At the CCSD(T) at the basis limit level, H3Si-OCF3 shows a silicon–oxygen bond dissociation energy (BDE) of 5.432 eV, an E_rxn with atomic fluorine of -1.099 eV and a ΔE for the reaction with a CF radical of -2.351 eV.

According to ωB97M-V (Psi4, def2-TZVPD, basis: jun-cc-pV(Q+d)Z), the (HO)₃Si–OCH₃ species has a silicon–oxygen bond dissociation energy (BDE) of 5.350 eV.